DFT results

Crystal; Symmetry; System; Functional; Calculated band gap Eg [eV]
Mg5Zr4; I4/mmm; -; DFT-HSE06; 0.00
NbV2Cr21; C2/m; -; DFT-HSE06; 0.00
CdHg2STe2; Imm2; (1 0 0) slab, 4.5 Å film; HISS+SOC; 1.88
Zr6RuS; P-1; -; DFT-HSE06; 0.00
RuWO5; Pmma; -; HSE03; 0.00
MgScNi; P4/mmm; -; PBEsol+DMFT; 0.00
Ta3Mo5; I4/mmm; (100) surface, 11.2 Å film; vdW-DF2; 0.00
BaPt; P63/mmc; (11-20) slab, 5.0 Å film; SCAN; 0.00